{"formula": "the antiphase boundary on (2 3 1) with displacement vector 1/2[1 -1 1] in CsCl-type ScAl", "xc": "DFT (PBEsol)", "remark": "not checked against measurements", "antiphase boundary energy [J/m²]": 0.423}